Computed values

compound  symmetry  functional  orbital moment per W atom (M ∥ c) [Bohr magnetons]  orbital moment per Fe atom (M ∥ c) [Bohr magnetons]  tungsten orbital moment m_orb for S ∥ a [Bohr magnetons]  iron orbital moment m_orb for S ∥ a [Bohr magnetons]
Ta2WFe  Fm-3m  r2SCAN + spin-orbit coupling  -0.002  0.072  -0.012  0.088